DFT results

Y2ZrIr3 (space group No. 123), (001) in-plane biaxial strain of +2% by LAK -> theoretical VBM–CBM gap 0.00 eV